First-principles data

formula & case & functional & remark & log10 of the uptake rate on H-terminated Si over that on SiO2 (400 °C) & log10 of the uptake rate on H-terminated Si over that on SiO2 (550 °C) \\
\hline
H-passivated Si(100)-2×1 surface (one H per dimer atom) relative to amorphous SiO2 with 4.1 OH groups per nm² & initial uptake of SnCl4 with no inhibitor, precursor partial pressure 10 Pa & transition-state theory on rev-vdW-DF2//r²SCAN+rVV10 (no better than guessing on published processes) & this method missed its lab check on sticking probabilities; first steps on ideal surfaces, not a film's selectivity; one patch of a glass that a learned potential made; the slab has a lower form; this approach missed its lab check on selectivity; uptake on H-terminated Si is rough; uptake on SiO2 may be too low & -3.7 & -2.8 \\